First-principles data

* a-GeO₂, reaction Ge-O + H2 → Ge-H + H-O of one molecule with one Ge-O bond, one site chosen for a low-lying TS, d(Ge–O) = 1.77 Å, ∠Ge–O–Ge = 116°, 4 O on the attacked Ge, 2 Ge on the leaving O: r2SCAN+rVV10 (remark: a learned potential made the glass; reducing the cations instead may be far more favourable) computed Eg (Γ point, TS) 3.75 eV, computed Γ-point band gap of the product supercell 3.73 eV
* amorphous SrTiO3, reaction Ti-O + H2O → Ti-OH + H-O of one molecule with one Ti-O bond, at one 1.8 Å bond picked for a low transition state, with the attacked Ti bonded to 5 O, and the leaving O to 1 Ti and 3 Sr at angles of 100°, 100° and 106° to the bond: PBE0-D3(BJ) on r2SCAN+rVV10 geometries (remark: a learned potential made the glass) computed HOMO–LUMO gap at Γ of the initial molecule-free cell 5.65 eV, computed cell bandgap at the Γ point with the molecule adjacent, prior to reaction 5.60 eV
* hydrogenated amorphous silicon nitride (SiN:H) with 20% H (modelled as Si44N62H26), reaction Si-H + HF → Si-F + H2 of one molecule with one Si-H bond, at one 1.47 Å bond picked as typical, with the attacked Si bonded to H at 1.47, N at 1.74, N at 1.75 and N at 1.77 Å, and the leaving H to 1 Si: PBE0-D3(BJ) on r2SCAN+rVV10 geometries (remark: the glass is a bond-switching model) computed HOMO–LUMO gap at Γ of the initial molecule-free cell 6.01 eV, computed cell bandgap at the Γ point with the molecule adjacent, prior to reaction 6.02 eV, computed Eg (Γ point, TS) 5.89 eV, computed Γ-point band gap of the product supercell 6.02 eV
* a-Si₂N₂O, reaction Si-N + H2 → Si-H + H-N of one molecule with one Si-N bond, single reaction site picked for a low TS: breaking bond 1.77 Å, first shell of attacked Si 4 N, first shell of leaving N 3 Si, angles to the bond at leaving atom 120° and 132°: PBE0-D3(BJ) on r2SCAN+rVV10 geometries (remark: a learned potential made the glass; the highest of 2 saddles) computed Eg (Γ point, TS) 5.52 eV
* FSG dielectric (SiOF) with [F] = 7 at.% (Si₃₆F₈O₆₈), reaction Si-O + HF → Si-F + H-O of one molecule with one Si-O bond, one site chosen for a low-lying TS, d(Si–O) = 1.63 Å, ∠Si–O–Si = 132°, 4 O on the attacked Si, 2 Si on the leaving O: PBE0-D3(BJ) on r2SCAN+rVV10 geometries (remark: the glass is a bond-switching model) computed HOMO–LUMO gap at Γ of the initial molecule-free cell 8.47 eV, computed cell bandgap at the Γ point with the molecule adjacent, prior to reaction 8.45 eV, computed Γ-point band gap of the product supercell 8.37 eV
* a-Si:H with 10 at.% H (H₁₂Si₁₀₈ model), reaction Si-Si + HF → Si-F + H-Si of one molecule with one Si-Si bond, attack on Si bonded to 4 Si at one representative 2.36 Å bond, displacing Si bonded to 4 Si at 88°, 102° and 111° to the breaking bond: r2SCAN+rVV10 (remark: a learned potential made the glass; the highest of 2 saddles) computed Eg (Γ point, TS) 1.17 eV
* silicon-rich amorphous SiN:H network in which H makes up 13% of the atoms (Si₅₂N₅₆H₁₆ cell), reaction Si-N + H2O → Si-OH + H-N of one molecule with one Si-N bond, at one 1.75 Å bond picked for a low transition state, with the attacked Si bonded to 3 N and 1 Si, and the leaving N to 1 H and 2 Si at angles of 109° and 123° to the bond: PBE0-D3(BJ) on r2SCAN+rVV10 geometries (remark: the glass is a bond-switching model) computed HOMO–LUMO gap at Γ of the initial molecule-free cell 3.99 eV, computed cell bandgap at the Γ point with the molecule adjacent, prior to reaction 3.97 eV
* a-MgSiO₃, reaction Si-O + H2O → Si-OH + H-O of one molecule with one Si-O bond, at one 1.6 Å bond chosen for a low-energy saddle point, where the Si under attack has 4 O neighbours and the leaving O has 1 Si and 3 Mg, its other bonds lying at 116°, 118° and 139° to this one: PBE0-D3(BJ) on r2SCAN+rVV10 geometries (remark: a learned potential made the glass) computed HOMO–LUMO gap at Γ of the initial molecule-free cell 5.81 eV, computed cell bandgap at the Γ point with the molecule adjacent, prior to reaction 6.23 eV
* amorphous SiOCN (hydrogen content 11 at.%, cell composition Si₄₀O₄₀N₁₈C₁₀H₁₄), reaction Si-O + HF → Si-F + H-O of one molecule with one Si-O bond, one site chosen for a low-lying TS, d(Si–O) = 1.63 Å, ∠Si–O–Si = 144°, 4 O on the attacked Si, 2 Si on the leaving O: PBE0-D3(BJ) on r2SCAN+rVV10 geometries (remark: the glass is a bond-switching model) computed HOMO–LUMO gap at Γ of the initial molecule-free cell 6.46 eV, computed cell bandgap at the Γ point with the molecule adjacent, prior to reaction 6.49 eV, computed Eg (Γ point, TS) 6.44 eV, computed Γ-point band gap of the product supercell 6.45 eV
* a-Zr₂Al₂O₇, reaction Al-O + HF → Al-F + H-O of one molecule with one Al-O bond, for a representative 2 Å bond between the Al under attack (bound to 6 O) and the leaving-group O (bound to 2 Al and 1 Zr, at 98° and 126° to the bond): r2SCAN+rVV10 (remark: a learned potential made the glass; the molecule falls apart with no barrier) computed Γ-point band gap of the product supercell 3.89 eV
* a-ZrO₂, reaction Zr-O + NH3 → Zr-NH2 + H-O of one molecule with one Zr-O bond, at one 2.18 Å bond picked for a low product, with the attacked Zr bonded to 6 O, and the leaving O to 4 Zr at angles of 100°, 103° and 106° to the bond: PBE0-D3(BJ) on r2SCAN+rVV10 geometries (remark: a learned potential made the glass) computed HOMO–LUMO gap at Γ of the initial molecule-free cell 6.01 eV, computed cell bandgap at the Γ point with the molecule adjacent, prior to reaction 5.90 eV
* amorphous CaMgSi2O6, reaction Mg-O + H2O → Mg-OH + H-O of one molecule with one Mg-O bond, at one 2.1 Å bond picked for a low transition state, with the attacked Mg bonded to 4 O, and the leaving O to 1 Si, 1 Mg and 2 Ca at angles of 92°, 97° and 110° to the bond: r2SCAN+rVV10 (remark: a learned potential made the glass; the molecule falls apart with next to no barrier) computed Γ-point band gap of the product supercell 4.78 eV